crystal, space group, functional, remark, "hardness (Vickers, empirical estimate) [GPa]", longitudinal wave speed c_L in a polycrystal [km s⁻¹], transverse sound velocity v_t of the polycrystalline aggregate [km s⁻¹], elastic Debye temperature θ_D [K]
SnGeSi4N8, "Pm, no. 6", GFN1-xTB (tight binding), -, 10.63, 7.463, 4.091, 597.7
InAl2GaAs2Sb2, Cm, PBEsol, -, 4.488, 4.466, 2.477, 273.6
Al5PSbAs3, "Cm, no. 8", PBEsol, -, 5.724, 5.777, 3.239, 374.4
Al3GaBP5, "Cm, no. 8", PBEsol, -, 8.396, 7.692, 4.412, 552.8
AlGa2Si3P3, "Cm, no. 8", PBEsol, -, 8.032, 7.087, 4.115, 499.3
Ga4Al2As3P3, "C2, no. 5", PBEsol, -, 6.935, 5.750, 3.306, 393.6
GaSi2GeC3N, "Pm, no. 6", PBEsol, -, 23.35, 9.323, 5.717, 847.2
InAlGaAs2Sb, P1, PBEsol, doubtful: it relaxed to a cell whose proportions differ from the given one's by over 8%, 4.834, 4.482, 2.513, 279.7
ordered Sn0.5Si2.5N4, "F-43m, no. 216", PBEsol, -, 27.79, 10.36, 6.160, 973.4
GaSiGe2C3N, "Pm, no. 6", PBEsol, -, 22.10, 8.522, 5.228, 764.2
AlGa5Si6P6, "Cm, no. 8", PBEsol, -, 8.216, 6.898, 4.031, 489.4
AlGa4N3As2, "P1, no. 1", PBEsol, -, 10.19, 6.183, 3.493, 469.6
Al3In3P2As3Sb, Pmm2, PBEsol, -, 4.874, 4.856, 2.666, 301.0
In2Al3GaAs4Sb2, "P1, no. 1", PBEsol, doubtful: it relaxed to a cell whose proportions differ from the given one's by over 8%, 4.798, 4.594, 2.562, 285.2
InGaAl2B2P6, P1, PBEsol, -, 8.966, 7.136, 4.128, 523.4
Al2B4SbPAs4, "Cm, no. 8", HSE06, -, 12.32, 6.924, 4.239, 544.6